Computed values

Within RS-DDH, B3 aluminum antimonide (uniaxial [110] strain of +2%) is found to have a computed smallest valence-to-conduction band gap at the same k-point of 1.785 eV. Experimentally, AlSb (F-43m) has a smallest direct gap of 2.22 eV (single crystal, 300 K, p-type, electroreflectance). MgLuAlO4 in #74 (uniaxial [010] strain of +2%) was studied in DFT-r2SCAN, where its maximum first-shell Al–neighbour separation r_max equals 2.015 angstrom and its mean transverse strain ε_trans equals -0.520 %. HgZn5S6 in C222 was studied in PET-MAD-S 1.6 (machine-learned potential), where its bulk elastic modulus equals 71 GPa. Be2ZnHgSe4 in I-4 was studied in DFT-r2SCAN, where its density ρ equals 5.914 g/cc, its mean nearest-neighbor separation equals 2.323 angstrom, its cell parameter a equals 5.584 angstrom, its lattice parameter c equals 10.80 angstrom and its average nearest-neighbor distance at the 4-coordinate Zn site equals 2.472 angstrom. NaCu3Se2 in #164 was studied in PET-OMAD-S (machine-learned potential), where its elastic constant C44 equals 14.58 GPa, its Poisson's ratio ν_H in the Hill approximation equals 0.257, its longitudinal wave speed c_L in a polycrystal equals 2.947 km s⁻¹, its polycrystalline transverse sound velocity equals 1.685 km s⁻¹ and its θ_D from the mean sound velocity equals 199.5 K. Within DFT-r2SCAN, NaScBi2O6 in R3 (+3% biaxial strain in the (0001) plane) is found to have an atomic volume of 14 Å3/atom. YPt5As in P4/mmm was studied in MACE-MPA-0 (machine-learned potential), where its enthalpy of formation equals -0.7 eV per atom. Within r2SCAN+D3(BJ), InGaSSe in P63mc (+2.25% shear strain between [1-100] and [0001]) is found to have a computed band gap of 1.1 eV.